{"formula": "Ca2TiNi3As4", "sg": "C222, #21", "xc": "PBEsol+DMFT", "largest local d moment surviving at long times in the paramagnet [Bohr magnetons]": 0.272, "largest unscreened (instantaneous) d-shell local moment [Bohr magnetons]": 1.659}
{"formula": "(100)-oriented TiSiO4 surface", "sg": "P-42_1m, #113", "case": "4.4 Å slab", "xc": "PBEsol+DMFT", "largest local d moment surviving at long times in the paramagnet [Bohr magnetons]": 0.000, "largest unscreened (instantaneous) d-shell local moment [Bohr magnetons]": 1.186}
{"formula": "Mn2Ge", "sg": "P63/mmc", "case": "(10-10) surface, 3.6 Å film", "xc": "PBEsol+DMFT", "largest local d moment surviving at long times in the paramagnet [Bohr magnetons]": 3.468, "largest unscreened (instantaneous) d-shell local moment [Bohr magnetons]": 3.631}
{"formula": "Zr2Co2Sn", "sg": "Cmmm", "xc": "PBEsol+DMFT", "largest local d moment surviving at long times in the paramagnet [Bohr magnetons]": 0.168, "largest unscreened (instantaneous) d-shell local moment [Bohr magnetons]": 1.427, "mass enhancement m*/m": 1.230}
{"formula": "FeCo2Ga", "sg": "P4/mmm, #123", "case": "neutral Co-on-Fe antisite (CoFe), 32-atom host supercell", "xc": "PBEsol+DMFT", "largest local d moment surviving at long times in the paramagnet [Bohr magnetons]": 2.516, "largest unscreened (instantaneous) d-shell local moment [Bohr magnetons]": 2.738}
{"formula": "(10-10)-oriented CuAuO2 surface", "sg": "P6_3/mmc, #194", "case": "5.2 Å slab", "xc": "PBEsol+DMFT", "largest local d moment surviving at long times in the paramagnet [Bohr magnetons]": 0.205, "largest unscreened (instantaneous) d-shell local moment [Bohr magnetons]": 0.847, "mass enhancement m*/m": 1.538}
{"formula": "RuPb2", "sg": "P4/mmm, #123", "xc": "PBEsol+DMFT", "largest local d moment surviving at long times in the paramagnet [Bohr magnetons]": 0.230, "largest unscreened (instantaneous) d-shell local moment [Bohr magnetons]": 1.500, "mass enhancement m*/m": 1.198}
{"formula": "Cr4GeC2As", "sg": "P-6m2, #187", "xc": "PBEsol+DMFT", "largest local d moment surviving at long times in the paramagnet [Bohr magnetons]": 0.535, "largest unscreened (instantaneous) d-shell local moment [Bohr magnetons]": 2.005}
{"formula": "Ti2Ni9Sb", "sg": "P4/mmm, #123", "case": "Si on the Sb site (SiSb), site fraction 1/4", "xc": "PBEsol+DMFT", "largest local d moment surviving at long times in the paramagnet [Bohr magnetons]": 0.054, "largest unscreened (instantaneous) d-shell local moment [Bohr magnetons]": 1.604}
{"formula": "K3CuC4N4", "sg": "R3c, #161", "xc": "PBEsol+DMFT", "largest local d moment surviving at long times in the paramagnet [Bohr magnetons]": 0.006, "largest unscreened (instantaneous) d-shell local moment [Bohr magnetons]": 0.434}
{"formula": "Ni3Zn2O8", "sg": "C2/m, #12", "xc": "PBEsol+DMFT", "largest local d moment surviving at long times in the paramagnet [Bohr magnetons]": 0.030, "largest unscreened (instantaneous) d-shell local moment [Bohr magnetons]": 1.191}
{"formula": "(001)-oriented pyrite-type FeTe2 surface", "case": "9.3 Å slab", "xc": "PBEsol+DMFT", "largest local d moment surviving at long times in the paramagnet [Bohr magnetons]": 1.454, "largest unscreened (instantaneous) d-shell local moment [Bohr magnetons]": 2.056}
{"formula": "ScFeC2", "sg": "P4/nmm, #129", "case": "Ni on the Fe site (NiFe), site fraction 1/8", "xc": "PBEsol+DMFT", "largest local d moment surviving at long times in the paramagnet [Bohr magnetons]": 0.738, "largest unscreened (instantaneous) d-shell local moment [Bohr magnetons]": 1.853}
{"formula": "MgNiIn5", "sg": "P4/mmm", "case": "neutral Ni vacancy, 28-atom cell", "xc": "PBEsol+DMFT", "largest local d moment surviving at long times in the paramagnet [Bohr magnetons]": 0.066, "largest unscreened (instantaneous) d-shell local moment [Bohr magnetons]": 0.953}
{"formula": "ZnV2O4", "sg": "R3m", "xc": "PBEsol+DMFT", "largest local d moment surviving at long times in the paramagnet [Bohr magnetons]": 1.934, "largest unscreened (instantaneous) d-shell local moment [Bohr magnetons]": 2.144}
{"formula": "Ta4NiAl", "sg": "P4/mcc, #124", "case": "neutral missing Ta atom (VTa), 24-atom host supercell", "xc": "PBEsol+DMFT", "largest local d moment surviving at long times in the paramagnet [Bohr magnetons]": 0.050, "largest unscreened (instantaneous) d-shell local moment [Bohr magnetons]": 1.086}